Simulation summary

## ordered Hf0.5Zr0.5O2 in Pc, No. 7, point defect Ag_Hf, polar orthorhombic phase, Hf and Zr in alternate (001) planes, charge 0, spin 1/2, about C1 symmetry, nucleus: Zr with 7 O at 2.02 to 2.27 Å, 2.1 Å from the atom with the most spin
DFT-HSE06 results
remark: hardly checked against measurements for such a metal; the isotropic part is numerically unsure by about 3 MHz; the isotropic part lacks core polarization
smallest-magnitude principal value of the ⁹¹Zr hyperfine tensor: 12.5 MHz
⁹¹Zr hyperfine interaction tensor eigenvalue of second-largest magnitude: 13.3 MHz
⁹¹Zr hyperfine interaction tensor eigenvalue of greatest magnitude: 14.0 MHz

## monoclinic ZrO2 in P21/c, Ga on Zr's site next to Ta on Zr's site, charge +1, spin 1/2, about C1 symmetry, nucleus: Zr with 7 O at 2.04 to 2.30 Å, 2.3 Å from the atom with the most spin
DFT-HSE06 results
remark: a lower, rearranged state exists; the isotropic part is numerically unsure by about 3 MHz; the isotropic part lacks core polarization
smallest-magnitude principal value of the ⁹¹Zr hyperfine tensor: 8.38 MHz
⁹¹Zr hyperfine interaction tensor eigenvalue of second-largest magnitude: 8.91 MHz
⁹¹Zr hyperfine interaction tensor eigenvalue of greatest magnitude: 10.4 MHz